Computed values

formula & space group & system & experiment & theory & remark & result \\
\hline
hexagonal BaF$_2$ & - & at 8 GPa & - & r2SCAN & - & hole mass (harmonic mean over directions) 2.116 m_e; median energy of the optical transitions 13.98 eV \\
MgZn$_4$STe$_4$ & I-4m2 & +4.5% uniaxial strain along [110], other dimensions held & - & LDA & - & hole mass (harmonic mean over directions) 0.217 m_e \\
C8H8OS2 & P-1 & - & - & rVV10 & doubtful: the cell isn't fully relaxed & hole mass (harmonic mean over directions) 5.538 m_e \\
guanajuatite (Bi$_2$Se$_3$) & - & +1.5% biaxial strain in the (001) plane & unstrained Bi2Se3 (R-3m): hole mass 0.125 m_e & PBEsol & doubtful & hole mass (harmonic mean over directions) 0.327 m_e \\
C$_5$H$_{12}$O$_4$ & I-4 & at 4 GPa & - & r2SCAN+D3(BJ) & - & hole mass (harmonic mean over directions) 2.120 m_e \\
BaSrAl$_2$F$_{10}$ & C2 & on the lattice of BaSrGa2F10 & - & r2SCAN & doubtful & hole mass (harmonic mean over directions) 7.653 m_e \\
MgSiO3 post-perovskite & Cmcm & +1.2% uniaxial strain along [100] & - & r2SCAN+D3(BJ) & doubtful & hole mass (harmonic mean over directions) 1.182 m_e \\
AgHgSI & Pmma & +2.4% biaxial strain in the (001) plane & - & LMBJ & doubtful & hole mass (harmonic mean over directions) 1.509 m_e \\
Cs$_2$YbBrCl$_3$ & Cmcm & - & - & PBEsol & doubtful & hole mass (harmonic mean over directions) 1.641 m_e \\
LaFCl$_2$ & R3m & +0.5% uniaxial strain along [1-100] & - & vdW-DF2 & - & hole mass (harmonic mean over directions) 1.171 m_e; energy relative to the unstrained cell 0.111 meV/atom; uniaxial stress, positive in tension 0.340 GPa \\
FeNb2S6 & Cm & - & - & rVV10 & doubtful & hole mass (harmonic mean over directions) 2.138 m_e \\
C$_8$H$_8$N$_{18}$O$_8$ & P-1 & +2% biaxial strain in the (001) plane, other dimensions held & - & r2SCAN+D3(BJ) & doubtful: the result may have an error that comes from the set-up or the analysis & hole mass (harmonic mean over directions) 5.417 m_e \\
InScAl$_2$N$_4$ & I-4m2 & - & - & SCAN & doubtful & hole mass (harmonic mean over directions) 0.581 m_e \\
C$_5$H$_5$BrClN & Pca2$_1$ & - & - & rVV10 & doubtful & hole mass (harmonic mean over directions) 4.278 m_e \\
SiC & I-4 & - & SiC (α, P63mc): hole mass 1 m_e (weighted average) & MS2 & - & hole mass (harmonic mean over directions) 0.607 m_e \\
Cs$_2$BaPb$_2$Te$_4$ & C2/m & - & - & PBEsol & - & hole mass (harmonic mean over directions) 1.044 m_e \\